Simulation summary

We ran PBEsol on NaMnSe2 (I-4m2) (remark: without LO-TO splitting) and found that its top zone-centre optical mode is 276 cm-1.
We ran r2SCAN+D3(BJ) on HfZrTi2S8 (P3m1) and found that its directional harmonic mean hole mass ⟨1/m_h*⟩⁻¹ is 0.766 m_0.
We ran PET-OMat-S+D3(BJ) (machine-learned potential) on Hg4SSeTe2 (I-42m) (-1.2% uniaxial deformation along [110]) (remark: without LO-TO splitting) and found that its top zone-centre optical mode is 232 cm-1.
When KLiTe (Pnma) is calculated with r²SCAN, the directional harmonic mean hole mass ⟨1/m_h*⟩⁻¹ is 0.671 m_0.